Calculated properties

Hf2ZrGa3 (Cmmm), +2.25% biaxial strain in the (001) plane, other dimensions held
functional: DFT (r2SCAN)
average distance from each atom to its closest neighbor: 2.951 angstrom
shortest center-to-vertex distance in the Zr coordination polyhedron: 2.965 angstrom
longest center-to-vertex distance in the Zr coordination polyhedron: 3.083 angstrom

rhombohedral SnPb3MgS5 (R3m, No. 160), -3.6% uniaxial strain along [0001], other dimensions held
functional: DFT (r2SCAN)
average distance from each atom to its closest neighbor: 2.833 angstrom
shortest center-to-vertex distance in the Pb coordination polyhedron: 2.917 angstrom
longest center-to-vertex distance in the Pb coordination polyhedron: 2.953 angstrom